DFT results

* rhombohedral Cu3WMo3YO12 (space group R-3): r²SCAN atomic volume 10.8 Å³ per atom
* In2GeSTe2 (space group P3m1): PET-OMAD-S (machine-learned potential) atomic volume 25.4 Å³ per atom
* trigonal BiMgBaH (space group P3m1): r²SCAN atomic volume 26.9 Å³ per atom
* Cu2HgSiS2Te2 (space group P1): GGA-PBEsol atomic volume 22.8 Å³ per atom
* rhombohedral InZn2Ba4 (space group R-3m): GGA-PBEsol atomic volume 37.7 Å³ per atom
* tetragonal PdRhY2 (space group I4/mmm): GGA-PBEsol atomic volume 20.0 Å³ per atom
* SrMg2Au (space group Cmcm): GGA-PBEsol atomic volume 25.4 Å³ per atom
* triclinic Sr8SiGe3O16 (space group P1): GGA-PBEsol atomic volume 14.4 Å³ per atom